First-principles data

compound & symmetry & case & method & remark & result \\
\hline
tetragonal RhPtNi$_{2}$ & P4mm, No. 99 & (110) surface, 5.7 Å film & PBEsol & - & density of states within about 0.2 eV of the Fermi energy 1.789 states/eV per atom; electron spin polarization in an energy window around E$_{F}$ -22.17 %; highest spin magnetic moment among all atomic sites 0.715 μB \\
rhombohedral AlBNP & R3m, No. 160 & Cd incorporated on the Al sublattice (Cd$_{Al}$), 1 in 13 & LDA & doubtful: it includes the strain energy of another functional's geometry & substitutional energy 3.02 eV \\
triclinic NbSe$_{2}$Cl$_{2}$ & P$\bar{1}$, No. 2 & two-dimensional crystal, 2 layers & LDA & - & conduction band minimum below the vacuum level 4.35 eV \\
cubic PtAg$_{3}$ & Pm$\bar{3}$m, No. 221 & Mg incorporated on the Ag sublattice (Mg$_{Ag}$), 1 in 24 & r²SCAN+D3(BJ) & - & density of states within about 0.4 eV of the Fermi energy 0.256 states/eV per atom \\